AgGaSnS4 [I-4]; r²SCAN+rVV10; rms displacement along one axis at 0 K (Ag): 0.053 Å; rms displacement along one axis at 0 K (Ga): 0.047 Å; rms displacement along one axis at 0 K (Sn): 0.040 Å; rms displacement along one axis at 0 K (S): 0.055 Å
GeSi64 [P-43m]; r²SCAN; vibrational free energy (50 K): 60 meV/atom; vibrational free energy (100 K): 59 meV/atom; vibrational free energy (200 K): 50 meV/atom; vibrational free energy (298 K): 33 meV/atom; vibrational free energy (600 K): -55 meV/atom; vibrational free energy (1000 K): -229 meV/atom